Simulation summary

Formula, Symmetry, Case, Theory, Remark, Result
cubic Ba4Al6O12Te, I-43m, -, HSE06, -, "computed smallest direct band-gap energy Eg,dir 3.73 eV"
ScAsO3, R-3, -, r2SCAN+rVV10, -, bulk modulus 46 GPa
monoclinic sodium copper molybdenum oxide Na3CuMo2O8, C2/m, -, r²SCAN, -, net spin moment 0.0 μB/atom
tetragonal MgAl2GeP4, I-42m, -, r²SCAN, -, mean atomic volume 21 Å³/atom
rhombohedral calcium yttrium oxide CaYO2 (0001) surface, R-3m, -, r²SCAN, "on (0001), next to Ca", "energy of dissociatively adsorbed H2 with adjacent fragments, using the r²SCAN functional -1.90 eV"
rhombohedral Gd2VO2Se2, R-3m, neutral vanadium monovacancy (v_V), r²SCAN, -, change in net magnetic moment per vacancy 2.39 μB
tetragonal Cs3W2Si2N8, P-4m2, -, r²SCAN, the magnetic order is undecided, largest atom-resolved magnetic moment 0.12 μB; μ0M 0.04 T; abs((N_↑ − N_↓)/(N_↑ + N_↓)) at EF 36 %
tetragonal Ti6C5O, P4/mmm, -, GGA-PBEsol, -, net spin moment 0.0 μB/atom